Computed values

formula  space group  theory  remark  energy relative to the composition-weighted average of GaP and BP in their P42/mnm forms [meV/atom]
GaBP₂  Cmmm  PBEsol+D3  doubtful: it includes the strain energy of another functional's geometry  144.1